| Crystal | Symmetry | Functional | Result |
|---|---|---|---|
| tetragonal TaCu3 | P4/mmm | r²SCAN | lattice constant a 2.801 Å; lattice constant c 6.716 Å; density 11.71 g/cm³; mean distance to the nearest neighbour 2.537 Å |
| monoclinic Ca2Pd2Ag | C2/m | r²SCAN | lattice constant a 7.317 Å; lattice constant b 8.418 Å; lattice constant c 4.477 Å; density 6.105 g/cm³; mean distance to the nearest neighbour 2.794 Å; mean distance from Ag to its 4 nearest neighbours 2.726 Å |